{"formula": "La2CuO4 (lanthanum cuprate)", "sg": "Cmce", "experiment": "density 7.03 g/cm³ (single crystal, annealed in N2)", "xc": "r²SCAN", "density ρ [g cm⁻³]": 7.05, "energy relative to competing phases [meV/atom]": 25, "atomization energy per atom [eV atom⁻¹]": 6.15}
{"formula": "Ta2GaC MAX phase", "sg": "P63/mmc", "experiment": "density 13.05 g/cm³ (theoretical density from lattice parameters)", "xc": "r²SCAN", "density ρ [g cm⁻³]": 13.00, "energy relative to competing phases [meV/atom]": -11, "atomization energy per atom [eV atom⁻¹]": 7.17, "DOS at the Fermi level [per eV per atom]": 0.38}
{"formula": "orthorhombic Ca3Mn2O7", "sg": "Cmc21", "xc": "r²SCAN", "density ρ [g cm⁻³]": 4.30, "energy relative to competing phases [meV/atom]": 2, "atomization energy per atom [eV atom⁻¹]": 5.45}
{"formula": "Mg2VN3 (magnesium vanadium nitride)", "sg": "Cmc21", "xc": "r²SCAN", "density ρ [g cm⁻³]": 3.27, "energy relative to competing phases [meV/atom]": -116, "atomization energy per atom [eV atom⁻¹]": 4.90}
{"formula": "LaFeTeO6", "sg": "P-31c", "xc": "r²SCAN", "density ρ [g cm⁻³]": 5.68, "energy relative to competing phases [meV/atom]": -22, "atomization energy per atom [eV atom⁻¹]": 5.21}
{"formula": "CsBF4 (cesium fluoroborate)", "sg": "Pnma", "experiment": "density 3.305 g/cm³ (barite type)", "xc": "r2SCAN+rVV10", "density ρ [g cm⁻³]": 3.60, "energy relative to competing phases [meV/atom]": -229, "atomization energy per atom [eV atom⁻¹]": 5.06}
{"formula": "LaPd2Si2 (lanthanum palladium silicide)", "sg": "I4/mmm", "xc": "r²SCAN", "density ρ [g cm⁻³]": 7.41, "energy relative to competing phases [meV/atom]": -45, "atomization energy per atom [eV atom⁻¹]": 5.25, "DOS at the Fermi level [per eV per atom]": 0.46}
{"formula": "Ta4Tc intermetallic", "sg": "I4/m", "xc": "r²SCAN", "density ρ [g cm⁻³]": 15.88, "energy relative to competing phases [meV/atom]": 17, "atomization energy per atom [eV atom⁻¹]": 7.87, "DOS at the Fermi level [per eV per atom]": 0.76}